Simulation summary

At the HSE06 level, ordered Cd<sub>0.25</sub>Hg<sub>0.75</sub>S (space group #38) shows an energy per atom referenced to the I-42m atomic arrangement of -0.389 meV/atom.

At the WC level, wurtzite HgTe (space group #186) shows a compression modulus of 42 GPa. In experiments on HgTe (zincblende, F-43m), the bulk modulus is 42.3 GPa.